Computed values

crystal & space group & case & method & cubic anharmonicity of the forces at classical thermal amplitudes as a percentage of the harmonic term & percentage contribution of four-phonon processes to the scattering of heat-carrying phonons & tunnelling contribution as a percentage of thermal conductivity \\
\hline
zinc manganese tin oxide ZnMn$_2$SnO$_6$ & No. 146 & for T = 600 K & r²SCAN+U & 22 & 17 & 17 \\
kesterite ZnAg$_{2}$GeS$_{4}$ & - & at 300 K & r²SCAN & 22 & 34 & 16 \\
ZnCoCr4O8 & F-43m & at 300 K & r²SCAN+U & 15 & 5 & 1 \\
strontium vanadium oxide SrV$_3$O$_7$ & No. 62 & for T = 300 K & r²SCAN+U & 16 & 10 & 13 \\
Ba$_2$Co(SeO$_3$)$_2$Cl$_2$ & No. 58 & for T = 300 K & r²SCAN+U & 17 & 15 & 22 \\
strontium nickel vanadium oxide SrNi$_2$V$_2$O$_8$ & No. 110 & for T = 600 K & r²SCAN+U & 21 & 16 & 56 \\
tetragonal chalcocite (Cu$_2$S) & - & for T = 300 K & r²SCAN & 30 & 17 & 21 \\
magnesium silicide Mg$_2$Si & No. 62 & for T = 300 K & r²SCAN & 21 & 14 & 14 \\
NiGeO3 & R-3 & at 600 K & r²SCAN+U & 18 & 6 & 6 \\
SrSnGeO$_5$ & No. 15 & for T = 300 K & r²SCAN & 15 & 12 & 10 \\
Ca3BN3 & P63/m & at 600 K & r²SCAN & 20 & 9 & 11 \\
Y2TeO6 & P21/c & at 300 K & r²SCAN & 14 & 9 & 7 \\